Simulation summary

Q: What does HSE06 on r²SCAN geometries give for an O atom (bonded to 2 In and 2 Zn; 2.68 Å from the defect) at an O vacancy holding one H (charge +1; as H on metal; the missing O was bonded to 3 In and 1 Ga; nearest metals Ga at 1.9 Å, In at 2.3 Å, In at 2.4 Å, In at 2.5 Å and In at 3.0 Å) in a-InGaZnO<sub>4</sub> at a low density of 5.53 g/cm³ (remark: such values missed their lab check; a learned potential made the glass)?
A: The C_Q(¹⁷O) is -1.62 MHz.